First-principles data

PW91 gives MoWN2 [P3m1] (remark: doubtful: it includes the strain energy of another functional's geometry) an energy measured from that of the P-6m2 ordering with an unlike-pair fraction of 12% of -1.342 meV per atom.
DFT-PBEsol gives NbMo3N4 [No. 187] (ordered, space group P-6m2, 6% unlike pairs) (remark: doubtful: it includes the strain energy of another functional's geometry) an energy measured from that of the P-6m2 ordering with an unlike-pair fraction of 12% of 0.160 meV per atom.